{"compound": "monoclinic In3AlN2P2", "space_group": "#6", "method": "DFT (PBEsol)", "volume [Å³ per atom]": 20.6}
{"compound": "trigonal Pt3S2Se2Te2", "space_group": "#156", "system": "Vac_{Se}⁰ (site 2 of 2), 36-atom supercell, elemental reference states", "method": "rev-vdW-DF2", "formation energy [eV]": 1.92}
{"compound": "Ti2MoSb", "space_group": "P4/mmm", "system": "Ta substituting for Ti, 1 in 16", "method": "SevenNet-l3i5 (machine-learned potential)", "substitution energy [eV]": 0.63}
{"compound": "Cu2SnTe3", "space_group": "Imm2", "system": "(100) surface, 6.5 Å film", "method": "DFT (PBEsol)", "surface energy [J/m²]": 0.40}
{"compound": "CaSiO3-walstromite", "system": "S_{O} (site 1 of 9), substitution level 1/36", "method": "hybrid DFT (HSE06)", "remark": "doubtful: it includes the strain energy of another functional's geometry", "substitution energy [eV]": 3.90}
{"compound": "rhombohedral SrMg2ScAu4", "space_group": "#166", "system": "Sc_{Au}⁰ (4-fold site), calculated in a cell of 32 atoms", "method": "DFT (PBEsol)", "mean outward shift of the defect site's first shell of neighbours [Å]": -0.113, "largest shift of a host atom [Å]": 0.454}
{"compound": "tetragonal CaScSe2", "space_group": "#123", "system": "Hf_{Ca}, substitution level 1/8", "method": "DFT (PBEsol)", "substitution energy [eV]": 2.06}
{"compound": "rhombohedral NbV3Te8", "space_group": "#166", "system": "2D sheet, 1L nanosheet", "method": "r²SCAN+rVV10", "formation energy [eV per atom]": -0.37}
{"compound": "KLiZnTe2", "space_group": "I-4m2", "system": "(100) surface, 13.0 Å film", "method": "HSEsol", "calculated band gap [eV]": 2.08}
{"compound": "monoclinic Ca2MnBr6", "space_group": "#12", "method": "optPBE-vdW", "net magnetic moment [μB per atom]": 0.56}
{"compound": "rhombohedral SrNiCu2 (11-20)", "space_group": "#160", "system": "film 8.2 angstroms in thickness", "method": "hybrid DFT (HSE06)", "work function [eV]": 3.18}
{"compound": "tetragonal SrY4In5 (110)", "space_group": "#123", "system": "film 8.0 angstroms in thickness", "method": "hybrid DFT (HSE06)", "remark": "doubtful: it includes the strain energy of another functional's geometry", "surface energy [J/m²]": 0.82}
{"compound": "AgBF5", "space_group": "P4/n", "method": "SCAN", "remark": "doubtful: it includes the strain energy of another functional's geometry", "formation energy [eV per atom]": -2.32}
{"compound": "monoclinic Na4LiRuO4", "space_group": "#5", "method": "DFT (PBEsol)", "formation energy [eV per atom]": -1.31}
{"compound": "ScTi2Zn6", "space_group": "P6/mmm", "method": "PET-MAD-S 1.6 (machine-learned potential)", "shear modulus (Hill average) [GPa]": 52.25, "Young's modulus (Hill average) [GPa]": 130.9, "elastic constant C11 [GPa]": 184.6, "elastic constant C12 [GPa]": 46.96, "elastic constant C13 [GPa]": 56.16, "elastic constant C33 [GPa]": 119.5}
{"compound": "rhombohedral Li2NiO6I", "space_group": "#146", "method": "DFT (PBEsol)", "density of states within about 0.4 eV of the Fermi level [states/eV per atom]": 0.291, "spin polarisation near the Fermi level [%]": 58.11, "largest spin moment on one atom [μB]": 0.678}
{"compound": "trigonal ZrNi6Ge6", "space_group": "#162", "system": "Al_{Ge} (site 2 of 3), substitution level 1/18", "method": "DFT (PBEsol)", "substitution energy [eV]": -0.60}
{"compound": "wurtz-kesterite Cu2ZnSiS4", "system": "Te_{S} (site 2 of 4), substitution level 1/16", "method": "DFT (LDA)", "calculated widest gap near the Fermi level [eV]": 1.334, "calculated gap between filled and empty levels [eV]": 1.334, "expt.": "undoped Cu2ZnSiS4 (phase not stated): optical gap = 3.25 eV (300 K, unpolarized light, optical absorption)"}
{"compound": "Hf6C5", "space_group": "R-3m", "system": "neutral C vacancy (3-fold site), 33-atom cell, C-rich", "method": "DFT (r2SCAN)", "formation energy [eV]": 2.76}
{"compound": "trigonal In4N3P", "space_group": "#156", "system": "Vac_{In}⁰ (site 2 of 4), calculated in a cell of 32 atoms", "method": "AM05", "density of states within about 0.4 eV of the Fermi level [states/eV per atom]": 0.248}
{"compound": "ScZrS", "space_group": "P4/nmm", "system": "(100) surface, 3.6 Å film", "method": "hybrid DFT (HSE06)", "density of states within about 0.2 eV of the Fermi level [states/eV per atom]": 0.527}
{"compound": "TiNbGe", "space_group": "P-62m", "system": "(10-10) surface, 11.9 Å film", "method": "DFT (PBEsol)", "density of states within about 0.2 eV of the Fermi level [states/eV per atom]": 0.832}
{"compound": "tetragonal CaGa2SiN4", "space_group": "#121", "method": "DFT (r2SCAN)", "volume [Å³ per atom]": 11.7}
{"compound": "tetragonal TiMnCu4Ga2", "space_group": "#123", "system": "W_{Ti}, substitution level 1/4", "method": "DFT (PBEsol)", "density of states within about 0.4 eV of the Fermi level [states/eV per atom]": 0.397, "spin polarisation near the Fermi level [%]": 3.18, "net spin moment of the cell [μB]": 15.73, "largest spin moment on one atom [μB]": 3.523}
{"compound": "rhombohedral Li3CuCl4", "space_group": "#160", "system": "Vac_{Cu}⁰, calculated in a cell of 32 atoms", "method": "DFT (r2SCAN)", "net spin moment of the cell [μB]": 1, "largest spin moment on one atom [μB]": 0.257}
{"compound": "PdZn5", "space_group": "Amm2", "system": "(110) surface, 5.8 Å film", "method": "hybrid DFT (HSE06)", "calculated band gap [eV]": 0.00}
{"compound": "hexagonal Sc2ZrS3", "space_group": "#194", "system": "Vac_{S}⁰ (next to 3 Sc and 3 Zr), calculated in a cell of 36 atoms", "method": "DFT (r2SCAN)", "density of states within about 0.4 eV of the Fermi level [states/eV per atom]": 0.485}
{"compound": "monoclinic Pd7SeTe8", "space_group": "#8", "system": "well-separated dopants", "method": "AM05", "density of states within about 0.4 eV of the Fermi level [states/eV per atom]": 0.555}
{"compound": "monoclinic MgSnFeF6 (100)", "space_group": "#5", "system": "film 10.5 angstroms in thickness", "method": "PET-OMat-S (machine-learned potential)", "surface energy [J/m²]": 0.37}
{"compound": "La2Zr2O7", "space_group": "Fd-3m", "system": "Sc substituting for La, 1 in 8", "method": "MACE-MPA-0 (machine-learned potential)", "substitution energy [eV]": 0.86}
{"compound": "Hf2ZrNbS8", "space_group": "P3m1", "system": "As substituting for S (site 1 of 8), 1 in 24", "method": "DFT (r2SCAN)", "density of states within about 0.4 eV of the Fermi level [states/eV per atom]": 0.284}
{"compound": "monoclinic Y2ScIn3Se6", "space_group": "#12", "system": "Cd_{In} (site 2 of 2), substitution level 1/12", "method": "DFT (PBEsol)", "substitution energy [eV]": 0.67}